DFT results

[WC] NbRu2Ni [#123]: electronic DOS in a window of about ±0.2 eV centered on the Fermi energy = 0.849 states/eV per atom, mean Fermi speed = 4.208 10⁵ m/s